Calculated properties

Crystal  Symmetry  Functional  Energy relative to the octahedral (1T) structure [meV/atom]
cubic hafnium disulfide  Pa-3  vdW-DF2  254.5